Computed values

Q: What does PBEsol give for disorder due to antisite defects in MoSi2 (I4/mmm) (LRO parameter 0.50, ordered = 1, random = 0) (remark: the lattice partly rebuilt itself on relaxing; a cell changed shape, which a film might not allow)?
A: The shortest distance from Mo to the nearest Mo is 2.41 Å, the shortest distance from Mo to the nearest Si is 2.35 Å and the shortest distance from Si to the nearest Si is 2.29 Å.